Computed values

- orthorhombic ordered Zr$_{0.5}$Ti$_{0.5}$Si (Pmn2$_{1}$), (010) facet, 13.4 Å film: DFT (PBEsol) electronic DOS in a window of about ±0.2 eV centered on the Fermi energy 0.556 states/eV per atom
- trigonal ordered InSe$_{0.5}$S$_{0.5}$ (P3m1), 2D form, 3 layers: PBE+D3(BJ) cleavage energy 0.30 J/m^2
- tetragonal Li$_{4}$PH (I4$_{1}$/a), (001) facet, 6.0 Å film: HSE06@PBE CBM depth below vacuum 1.56 eV
- monoclinic ZrTaSe$_{2}$Te$_{2}$ (P2/m), neutral antisite Zr on the Se sublattice, 24-atom cell, from the pure elements: DFT (PBEsol) ΔE$_{f}$ 1.76 eV